DFT results

HSE06 hybrid DFT gives a neutral Sr vacancy defect (Vac_Sr) (9-fold site) in InIr₂Sr₂Si (P4mm, No. 99) (24-atom supercell, referenced to the pure elements) (remark: doubtful: it includes the strain energy of another functional's geometry) a formation energy of 1.48 eV.

HSE06 hybrid DFT predicts that a neutral Pd vacancy defect (Vac_Pd) in Al₉Pd₂Ba (P6/mmm, No. 191) (24-atom supercell, referenced to the pure elements) (remark: doubtful: it includes the strain energy of another functional's geometry) has a formation energy of 2.42 eV.

r2SCAN meta-GGA gives a neutral Ga-on-Zr antisite (Ga_Zr) in AlGaPt₂Zr₂ (P6̄m2, No. 187) (36-atom supercell, referenced to the pure elements) a formation energy of 1.51 eV.

DFT (PBEsol) gives a neutral Pt vacancy defect (Vac_Pt) in Pt₂IrY₃Mg₃ (P31m, No. 157) (27-atom supercell, referenced to the pure elements) a formation energy of 2.87 eV.

HSE06 hybrid DFT gives a neutral Nb vacancy (site 4 of 5) in Nb10Mo (C2/m) (33-atom cell, Nb-rich) (remark: doubtful: it includes the strain energy of another functional's geometry) a formation energy of 3.51 eV.

MS-PBEl gives a neutral Al vacancy defect (Vac_Al) (site 3 of 5) in Al₇CuNiPt₃ (Amm2, No. 38) (24-atom supercell, referenced to the pure elements) (remark: doubtful: it includes the strain energy of another functional's geometry) a formation energy of 3.35 eV.

TM predicts that a neutral Ti vacancy in BaTi2Nb2O6 (P4/mmm) (33-atom cell, from the pure elements) (remark: doubtful: it includes the strain energy of another functional's geometry) has a formation energy of 4.69 eV.

rev-vdW-DF2 gives a neutral Ta vacancy defect (Vac_Ta) in Ta₂Hf₃Ge₃ (P6₃/mcm, No. 193) (32-atom supercell, referenced to the pure elements) (remark: doubtful: it includes the strain energy of another functional's geometry) a formation energy of 1.39 eV.